Simulation summary

When CaBO2(OH) (sibirskite, P21/c) is measured, the refractive index is 1.658 (at 589 nm, greatest principal value).
Task: estimate the r2SCAN, of the electrons alone, at long wavelengths result for CaBO2(OH) (space group P21).
Answer: refractive index 1.628 and linear birefringence 0.115

Task: estimate the DFT-r2SCAN result for Sr3CrN3 (space group P63/m).
Answer: ρ 4.33 g/cm³, energy above the lowest-energy combination of other phases -44 meV/atom, energy of cohesion 4.30 eV per atom and density of states at the Fermi level 0.12 per eV per atom

Q: What does r2SCAN+rVV10 give for Tl4SrS3 (space group I4/mcm)?
A: The net magnetization is 0.00 μ_B/atom.

Q: What does DFT-r2SCAN give for zinc germanate (space group I-42d)?
A: The net magnetization is 0.00 μ_B/atom.

Q: What does DFT-r2SCAN give for PrN2 (space group C2/c)?
A: The enthalpy of formation is -0.89 eV per atom.

Task: estimate the r2SCAN+rVV10 result for ZrSe2Cl2 (space group C2/m).
Answer: average in-plane me* 0.51 m0

Task: estimate the r2SCAN+rVV10 result for Sr2Lu5As5 (space group I4/mmm).
Answer: maximum local moment m_max 0.03 Bohr magnetons, magnetic polarization J 0.02 T and magnitude of the spin polarisation P at the Fermi energy 42 %

Task: estimate the r2SCAN+rVV10 result for RbScTe2 (space group R-3m).
Answer: enthalpy of formation -1.47 eV per atom

Q: What does r2SCAN+rVV10 give for chalcopyrite manganese silicon phosphide?
A: The enthalpy of formation is -0.38 eV per atom.

Task: estimate the DFT-PBEsol result for ScAsS (space group P4/nmm).
Answer: average volume per atom 17.6 Å³/atom

Q: What does DFT-r2SCAN give for sodium aluminate (space group Pna21)?
A: The net magnetization is 0.00 μ_B/atom.

Q: What does r2SCAN+rVV10 give for hafnium pentatelluride (space group Cmcm)?
A: The plasmonic figure of merit −ε′/ε″ at 633 nm is 0.00 and the reflectivity at 633 nm is 48 %.